Formula; Functional; Result
monolayer puckered SnS (free-standing) containing F_S; HSE06 hybrid DFT; "most stable charge with Fermi level in mid gap 1 e; highest stable charge 1 e; lowest stable charge -1 e"
neighbouring pair of C_S substitutions in the same S sublayer of a free-standing 2H-WS2 monolayer; r2SCAN+rVV10; most stable charge with Fermi level in mid gap 0.00 e